DFT results

## monoclinic Al2B3As3P2 (Cm)
HSE06@PBE results
theoretical band gap: 0.86 eV

## trigonal PbGe3 (P3m1), (11-20) surface, 4.2 Å film
PBE results
remark: doubtful: it includes the strain energy of another functional's geometry
surface energy: 0.50 J/m2

## orthorhombic ordered In0.4Al0.6P0.8As0.2 (Imm2), (100) surface, 4.0 Å film
HSE06@PBE results
electron affinity: 3.44 eV

## tetragonal Mn3MgTe4 (P-4m2), neutral manganese antisite on the magnesium site (Mn_{Mg}), 32-atom cell, from the pure elements
PET-OMat-S (machine-learned potential) results
defect formation energy: 1.68 eV

## InSbTe3, bismuth-on-tellurium substitution (Bi_{Te}) (next to 3 In and 3 Sb) in a sheet, 1 in 12
r2SCAN results
theoretical gap between filled and empty levels: 0.000 eV

## tetragonal Ge2SiN4 (I-42d), neutral missing silicon atom (v_{Si}), 28-atom cell
rSCAN results
net spin moment of the cell: 4 μB
largest spin moment on one atom: 0.563 μB

## orthorhombic HfSr2O4 (Pbam), (010) surface, 15.5 Å film
PBE results
theoretical band gap: 2.86 eV

## cubic Au3Cr (Pm-3m)
SevenNet-0 (machine-learned potential) results
remark: without LO-TO splitting
top optical phonon: 104 cm-1

## WMoCuAl5 (P4/mmm), Ge substituting for Al (next to 6 Al, 2 Cu, 2 Mo and 2 W), 5% Ge
PBEsol results
density of states within about 0.4 eV of the Fermi level: 0.210 states/eV per atom

## trigonal B2NAs (P3m1)
PBEsol0 results
theoretical band gap: 1.02 eV

## orthorhombic Zr2HfCN2 (Immm), (001) surface, 9.8 Å film
PBE results
surface energy: 2.28 J/m2

## tetragonal ordered Ge0.5Sn0.5HfO4 (P-4m2)
HSE06@PBE results
theoretical band gap: 5.71 eV

## fcc Cu, (001) surface, 3.6 Å film
r2SCAN+D3(BJ) results
work function: 4.75 eV
measured: work function = 4.59 eV (fcc, single crystal, (001) face)

## hexagonal AlB2 (P6/mmm), iron-on-aluminum substitution (Fe_{Al}), 1 in 8
SevenNet-0 (machine-learned potential) results
substitution energy: -1.02 eV

## trigonal Ge5Si (P3m1), (11-20) surface, 4.0 Å film, hydrogen-capped
PBE results
distance between the film's outermost nuclei other than H: 1.977 Å
shortest distance between two atoms other than H: 2.405 Å

## orthorhombic ordered Hf0.5Ti0.5S2 (Cmmm), zirconium-on-hafnium substitution (Zr_{Hf}), 1 in 4
HSE06 results
theoretical widest gap near the Fermi level: 0.634 eV
theoretical gap between filled and empty levels: 0.634 eV